Calculated properties

| formula | symmetry | theory | plasma frequency [eV] | rms Fermi velocity [×10⁵ m/s] | resistivity times mean free path [×10⁻¹⁶ Ω m²] | lowest plasma frequency [eV] | highest plasma frequency [eV] | resistivity times mean free path along best axis [×10⁻¹⁶ Ω m²] |
|---|---|---|---|---|---|---|---|---|
| NbPd₄Al₅ | P4/mmm | r²SCAN | 5.18 | 6.87 | 13.4 | 4.63 | 5.44 | 12.1 |
| CaLa₂Pd₂ | P4/mbm | r²SCAN | 3.10 | 3.46 | 18.9 | 3.08 | 3.13 | 18.3 |
| Sc₁₀Ga₃As₃ | P-62m | r²SCAN | 1.47 | 1.95 | 47.7 | 1.12 | 1.62 | 41.1 |
| ZrVNi | Amm2 | r²SCAN | 1.94 | 1.47 | 21.4 | 1.76 | 2.10 | 18.2 |
| La₆Co₂Pt | P-31m | r2SCAN+rVV10 | 3.06 | 3.64 | 20.4 | 2.97 | 3.23 | 17.8 |
| YSc₂RhPd₂Sn₃ | Amm2 | r²SCAN | 2.90 | 4.25 | 26.3 | 1.30 | 4.66 | 11.0 |
| LaNi4Cu8 | I4/mmm | r²SCAN | 3.56 | 3.67 | 15.1 | 3.45 | 3.62 | 15.0 |
| MgSc₂Zr₃N₆ | C2/m | r²SCAN | 5.13 | 7.71 | 14.8 | 4.98 | 5.37 | 13.6 |
| Y₂Zr₄Al₃N₃ | C2/c | r²SCAN | 2.48 | 3.35 | 30.0 | 1.71 | 2.95 | 22.8 |
| Ca₂Ag₁₇ | R-3m | r²SCAN | 5.77 | 9.21 | 14.3 | 5.53 | 6.22 | 12.9 |
| Ca2Pd5Bi | I4mm | r²SCAN | 3.74 | 4.41 | 16.7 | 3.67 | 3.89 | 16.2 |
| Mn₂C | Pbcn | r²SCAN | 3.61 | 3.21 | 13.4 | 3.08 | 4.12 | 10.5 |
| HfMnRh₂ | P4/mmm | r²SCAN | 3.97 | 6.10 | 20.7 | 3.36 | 4.96 | 12.5 |
| Ca₄YIn₅ | P4/mmm | r²SCAN | 4.95 | 7.86 | 16.7 | 4.43 | 5.19 | 15.3 |
| CaCu₈Zn₃ | P3m1 | r²SCAN | 4.85 | 6.16 | 14.0 | 4.82 | 4.87 | 13.8 |
| In3Ga12Al | P4/mmm | r²SCAN | 8.08 | 11.4 | 9.16 | 5.64 | 9.05 | 7.44 |